First-principles data

[r2SCAN on r2SCAN+rVV10 geometries] amorphous HfO2 with 6.7 OH groups/nm², surface Hf atom (bonded to 7 O; 3.3 Å below the surface's top heavy atom; one of 2 alike) (remark: one small patch, and a learned potential made the glass): Bader charge of Hf (ground state) = 2.63 e, Bader charge of Hf (with the core hole, counting its charge) = 2.76 e, range of the initial-state Hf 4f7/2 shifts over the like atoms (highest less lowest) = 0.06 eV